hybrid DFT (HSE06) predicts that an O vacancy with added 2 H near the interface of amorphous Al2O3 on ZnO(11-20) (distance from interface 1 into the amorphous Al2O3: 0.5 Å) (remark: one site in one model; the passivant doesn't stay bonded at the defect; this method missed its lab check) has a +4/+2 CTL relative to the ZnO VBM of 1.10 eV.